[r2SCAN+U] NiP₄O₁₁ (space group P2₁/c): density = 2.86 g/cm³, energy above competing phases = -7 meV/atom
[HSE06 with spin-orbit coupling where it matters, averaged at 300 K, over all directions] YAl3N4 (space group Cm): mean hole mass in HSE06 = 2.90 mₑ
[r2SCAN+DMFT at 600 K with a fixed double counting] MnGe₂ (space group I4/mcm): daylight transmittance of a metal's 10 nm film by DMFT = 13 %, paramagnet's gap in DMFT's optics = 0.0 eV, weight of the conductivity under 0.5 eV by DMFT, as a share of the bands' = 85 %, absorption coefficient at 5000 nm by DMFT = 29.0 per μm, reflectance at 5000 nm by DMFT = 84 %, solar absorptance of a flat surface by DMFT = 40.6 %
[r2SCAN+rVV10] KMo3S3 (space group P63/m): volume = 21 Å³/atom
[r2SCAN] ZrSiS (space group P4/nmm): mean ε2 of the transitions between bands from 800 to 2500 nm = 10.8, mean absorption of a small sphere in water from 700 to 1350 nm = 5.9 μm² per μm³, mean absorption of a small sphere in water from 400 to 700 nm = 11.7 μm² per μm³
[Meep, on r2SCAN] Fe₄Co₃Ge (space group R3̄m): wire-grid extinction ratio at 365 nm = 27.4 dB, wire-grid transmittance at 365 nm = 67 %
[G₀W₀@r2SCAN] Ta2Co3Ge (space group P63/mmc): lifetime of electrons at 2 eV by G0W0 = 4.0 fs, inelastic mean free path of electrons at 2 eV by G0W0 = 1.4 nm, inelastic mean free path of electrons at 5 eV by G0W0 = 0.6 nm, lifetime of holes at 2 eV by G0W0 = 3.3 fs, inelastic mean free path of holes at 2 eV by G0W0 = 0.4 nm
[r2SCAN] Gd3Co3Ga (space group Cmcm): volume = 20 Å³/atom
[r2SCAN+rVV10] Ho₁₀Tl₃Bi₃ (space group P6̄2m): shear modulus = 44 GPa, Young's modulus = 109 GPa
[r2SCAN] K₂Ga(CO₃)(PO₄) (space group P2₁/m): bulk modulus = 54 GPa
[r2SCAN] Y₃CuO (space group Cmcm), (011) face: surface energy = 1.2 J/m2
[r2SCAN] Y₂ZrN₃ (space group P3̄m1): net moment = 0.0 μB/atom
[Boltzmann equation in r2SCAN+U] Ba2CaRhV2F14 (space group C2/c) (remark: without scattering by spins): ratio of the lattice thermal conductivity in r2SCAN+U at 300 K in the best direction to that in the worst = 1.2, lattice thermal conductivity in r2SCAN+U at 300 K in the worst direction = 1.15 W/(m K), mean lattice thermal conductivity at 300 K by the Boltzmann equation in r2SCAN+U = 1.26 W/(m K)
[PBEsol] GaPO₄ (space group I4̄): density = 3.03 g/cm³, energy above competing phases = -58 meV/atom; vs measured: GaPO4 (P3121): density 3570 kg/m³
[the Boltzmann equation for a metal (on r2SCAN's electron-phonon coupling, with PBEsol's spin-orbit correction)] Hf₂AlSi (space group Amm2): mean free path of electrons at 300 K in r2SCAN, with any correction for spin-orbit coupling = 7.7 nm, phonon-limited resistivity at 300 K = 19.99 μΩ cm, resistivity at 300 K of a square wire 8 nm wide in r2SCAN, with any correction for spin-orbit coupling = 27.8 μΩ cm, Drude lifetime of the electrons at 300 K in r2SCAN, with any correction for spin-orbit coupling = 13.8 fs, ratio of the highest to the lowest resistivity by direction in r2SCAN, with any correction for spin-orbit coupling = 1.75, phonon-limited resistivity at 300 K along the best direction in r2SCAN, with any correction for spin-orbit coupling = 15.08 μΩ cm
[r2SCAN+rVV10] Ga₄Bi₃As (space group P4̄3m): bulk modulus = 50 GPa